Simulation summary

compound & space group & method & volume [Å^3/atom] \\
\hline
PrCsF4 & Pnma & r2SCAN+rVV10 & 17 \\
CrGa2S4 & C2/m & r2SCAN+rVV10 & 20 \\